1. Ru(0001) with adsorbed CCHC(C)CHCHCC: rev-vdW-DF2 adsorbate net charge from Bader charge analysis -1.75 e, ΔΦ (after minus before adsorption) at one adsorbate per 1.02 nm² -0.62 eV, largest harmonic frequency of the adsorbed species 3062 cm^-1
2. Mo(111) with adsorbed CN: rev-vdW-DF2 adsorbate net charge from Bader charge analysis -1.60 e, ΔΦ (after minus before adsorption) at one adsorbate per 1.2 nm² 0.04 eV, largest harmonic frequency of the adsorbed species 1049 cm^-1
3. atomic O adsorbed on dried amorphous SiO2, with strained, exposed Si and 1.4 free OH per nm², coverage 0.69 per nm²: r²SCAN+rVV10 (remark: one small patch, and a learned potential made the glass; the surface is metastable, as it has a lower form; a bond of the surface opens) Q_Bader(adsorbate), net -0.82 e, shift in the local vacuum level above the surface upon adsorption -0.10 eV, magnitude of the net Hirshfeld spin moment on the adsorbate 0.00 Bohr magnetons